DFT results

Within r²SCAN+rVV10//rev-vdW-DF2, Si2H6* → 2 SiH3* at the Si-terminated tetragonal WSi2(112) surface covered beforehand by 18.5 W per square nanometre (1.24 nm² cell) (remark: the same calculation in rev-vdW-DF2 missed its lab check on clean surfaces' barriers; an adsorbed state may be short-lived; the layer is metastable; only an estimate, as no saddle converged; a reactant or product has no intact minimum) is found to have a reverse Ea relative to isolated adsorbed products of 1.95 eV.